Calculated properties

crystal & symmetry & system & theory & remark & result \\
\hline
Ba8Bi5Te & I-4 & neutral C interstitial, 28-atom cell & optB88-vdW & doubtful: the average over energy may be far from the value at the Fermi level itself, and can even change the other way & density of states N(E) averaged over approximately E_F ± 0.4 eV 0.387 states/eV per atom \\
LaScZn4 & No. 216 & neutral Zn-on-Sc antisite defect, 24-atom cell & rev-vdW-DF2 & - & density of states N(E) averaged over approximately E_F ± 0.4 eV 0.669 states/eV per atom \\
Sc6Te2Se & C2/m & neutral Sc vacancy (next to 2 Se), 27-atom cell & HSE06 & - & density of states N(E) averaged over approximately E_F ± 0.4 eV 0.555 states/eV per atom \\
YRh4Ga2Al & No. 166 & neutral Rh vacancy (11-fold site), 32-atom cell & HSE06 & - & density of states N(E) averaged over approximately E_F ± 0.4 eV 0.227 states/eV per atom \\
CaAu4Ag2 & No. 139 & neutral Ag self-interstitial, 28-atom cell & r2SCAN & - & density of states N(E) averaged over approximately E_F ± 0.4 eV 0.284 states/eV per atom \\
L12 Fe3Ge & - & In-for-Ge substitution, 1 in 8 & PBEsol & - & density of states N(E) averaged over approximately E_F ± 0.4 eV 0.874 states/eV per atom; spin polarisation near the Fermi level -51.95 %; net spin magnetisation per cell 50.93 μ_B; largest single-site spin moment (m_max) 2.191 μ_B \\
Cr3Si-type Mo3Al & - & - & HSEsol & - & density of states N(E) averaged over approximately E_F ± 0.4 eV 0.331 states/eV per atom \\
V4Mo3Fe & No. 123 & neutral Fe-on-Mo antisite defect (8-fold site), 32-atom cell & r2SCAN & doubtful & density of states N(E) averaged over approximately E_F ± 0.4 eV 0.695 states/eV per atom; spin polarisation near the Fermi level 13.85 %; net spin magnetisation per cell 2.844 μ_B; largest single-site spin moment (m_max) 2.495 μ_B \\
Cr3MnGa2 & No. 99 & Ge-for-Ga substitution (next to 6 Cr, 4 Ga and 4 Mn), 1 in 8 & r2SCAN & - & density of states N(E) averaged over approximately E_F ± 0.4 eV 0.730 states/eV per atom \\
Y4FeZn3 & No. 123 & neutral Zn-on-Y antisite defect (8-fold site), 32-atom cell & r²SCAN+rVV10 & doubtful: this method may have relaxed the cell to another structure than the given one & density of states N(E) averaged over approximately E_F ± 0.4 eV 0.667 states/eV per atom; spin polarisation near the Fermi level -7.76 %; net spin magnetisation per cell 9.678 μ_B; largest single-site spin moment (m_max) 3.124 μ_B \\
K2PdNiH6 & P-3m1 & Cu substituting for Ni, 1 in 6 & LDA & - & density of states N(E) averaged over approximately E_F ± 0.4 eV 0.106 states/eV per atom \\
rhombohedral Y2Fe17N3 & R-3m & - & r²SCAN+rVV10 & - & density of states N(E) averaged over approximately E_F ± 0.4 eV 0.466 states/eV per atom; spin polarisation near the Fermi level -18.18 %; largest single-site spin moment (m_max) 3.024 μ_B \\
TaNbC & No. 156 & vanadium-for-Nb substitution, 25% V & HSE06 & - & density of states N(E) averaged over approximately E_F ± 0.4 eV 0.244 states/eV per atom \\
TaFeAs & No. 62 & neutral Fe vacancy, 24-atom cell & PBEsol & - & density of states N(E) averaged over approximately E_F ± 0.4 eV 0.628 states/eV per atom \\
Hf8C4N3 & No. 12 & - & optB86b-vdW & - & density of states N(E) averaged over approximately E_F ± 0.4 eV 0.246 states/eV per atom \\
Zr3Ta3Al2C4 & No. 156 & - & HSE06 & - & density of states N(E) averaged over approximately E_F ± 0.4 eV 0.269 states/eV per atom \\
Ta3AlC2 MAX phase & - & Ge-for-C substitution, 1 in 16 & r2SCAN & - & density of states N(E) averaged over approximately E_F ± 0.4 eV 0.206 states/eV per atom \\
Zr3PdZn2 & No. 123 & - & HSE06 & - & density of states N(E) averaged over approximately E_F ± 0.4 eV 0.628 states/eV per atom \\
Ba4AuGa & No. 123 & La-for-Ba substitution (next to 5 Ba and 4 Ga), 1 in 16 & r2SCAN & - & density of states N(E) averaged over approximately E_F ± 0.4 eV 0.926 states/eV per atom \\
ZrNbSn & No. 139 & - & r2SCAN & - & density of states N(E) averaged over approximately E_F ± 0.4 eV 0.560 states/eV per atom \\
Au5Sn & R32 & Zr substituting for Sn, 1 in 4 & TM & doubtful: the cell isn't fully relaxed & density of states N(E) averaged over approximately E_F ± 0.4 eV 0.329 states/eV per atom \\
Mg2Ga & No. 159 & Ge-for-Ga substitution (9-fold site), 1 in 18 & LDA & doubtful: the cells may differ in a second way, such as a distortion that only some of them made, so their differences needn't come from the stated change & density of states N(E) averaged over approximately E_F ± 0.4 eV 0.333 states/eV per atom \\
La5AgSn2 & No. 139 & Zn-for-Ag substitution, 1 in 4 & HSE06 & - & density of states N(E) averaged over approximately E_F ± 0.4 eV 0.878 states/eV per atom \\
RuIr3O8 & R-3 & neutral Ir vacancy, 24-atom cell & r2SCAN & - & density of states N(E) averaged over approximately E_F ± 0.4 eV 0.534 states/eV per atom \\
HfNiGa & No. 189 & Li-for-Ga substitution, 1 in 9 & HISS & - & density of states N(E) averaged over approximately E_F ± 0.4 eV 0.305 states/eV per atom \\
Pt10GeSi4 & No. 2 & Sn-for-Si substitution (site 2 of 2), 1 in 8 & r2SCAN & - & density of states N(E) averaged over approximately E_F ± 0.4 eV 0.213 states/eV per atom \\
γ-Nb4N3 & No. 139 & Re-for-Nb substitution (5-fold site), 1 in 20 & optB88-vdW & - & density of states N(E) averaged over approximately E_F ± 0.4 eV 0.388 states/eV per atom \\
Hf2Ge & No. 140 & Ti-for-Hf substitution, 1 in 16 & HSE03 & - & density of states N(E) averaged over approximately E_F ± 0.4 eV 0.340 states/eV per atom \\
Fe5Ga2Si & No. 139 & Hg-for-Ga substitution, 12.5% Hg & PBEsol & - & density of states N(E) averaged over approximately E_F ± 0.4 eV 0.906 states/eV per atom; spin polarisation near the Fermi level 16.04 %; net spin magnetisation per cell 9.225 μ_B; largest single-site spin moment (m_max) 2.170 μ_B \\
Fe7Co5Pd2 & No. 123 & - & LDA & - & density of states N(E) averaged over approximately E_F ± 0.4 eV 0.884 states/eV per atom; spin polarisation near the Fermi level -61.55 %; largest single-site spin moment (m_max) 2.772 μ_B \\
LaAl & No. 63 & Sn-for-Al substitution (10-fold site), 1 in 16 & rev-vdW-DF2 & - & density of states N(E) averaged over approximately E_F ± 0.4 eV 0.778 states/eV per atom \\
NbAu2 & P6/mmm & Zr substituting for Nb, 1 in 9 & r2SCAN & - & density of states N(E) averaged over approximately E_F ± 0.4 eV 0.330 states/eV per atom \\